DFT results

1. TbTlF₆ [Amm2], ion: F, by: vacancy, directions: 1: r²SCAN+rVV10 (on a learned potential's structures, which DFT didn't relax again where its forces were small, with any size correction from that potential's own relaxations) F vacancy migration barrier 0.20 eV